DFT results

Crystal	Symmetry	experimental value	Functional	Remark	Computed energy band gap [eV]
pyrochlore Lu2Ge2O7	Fd-3m	-	r²SCAN+rVV10	-	4.17
NaSmTe2	R-3m, rhombohedral	-	HSE06	4f levels left out	1.74
ScTa3O9	C2/c	-	HSE06	-	5.40
AsN9	P2_1/c, monoclinic	-	DD-r²SCANH with spin-orbit coupling	-	6.05
wurtzite-derived Mg2SbN3	Cmc2_1, orthorhombic	-	r²SCAN+rVV10	-	1.97
barium squarate (BaC4O4)	I4/mcm, tetragonal	-	HSE06	-	4.18
HfNbN3	Pnma, orthorhombic	-	HSE06	-	0.50
PtAl7W12O48	P1, triclinic	-	HSE06	-	2.45
K3BN2	P2_1/c, monoclinic	-	r²SCAN	-	2.10
Y3O4Cl	Cmcm, orthorhombic	-	r²SCAN	-	4.85
Ti15Sn8SiO48	C2	-	r²SCANh	-	3.33
PbZn26O27	F-43m, cubic	-	DD-RSH-CAM with spin-orbit coupling	-	2.38
AgTaN2	I-42d, tetragonal	-	HSE06	-	2.22
orthorhombic strontium stannate	Pnma, orthorhombic	band gap = 3.93 eV	HSE06	-	3.60
WFe15P64	P1	-	r²SCAN	-	0.43
wolframite-type scandium tantalate	P2/c, monoclinic	-	r²SCAN+rVV10	-	4.66
CdZn11Mo12O48	C2	-	r²SCANh	-	3.42
Ag3SbO4	P4122	-	DD-r²SCANH with spin-orbit coupling	-	1.36
Sr6VO8	Fm-3m, cubic	-	HSE06	-	3.03
Mg2Ge3O8	C2/m, monoclinic	-	r²SCAN+rVV10	-	4.18
In12Sb3PO28	C2/m, monoclinic	-	HSE06	-	2.22
In24VAs7O56	C2	-	G0W0 with spin-orbit coupling	-	2.98
Ca8Zr3OsO16	C2/m, monoclinic	-	HSE06	-	2.33
Cu2MgIn2S5	C222_1, orthorhombic	-	DD-r²SCANH with spin-orbit coupling	-	1.70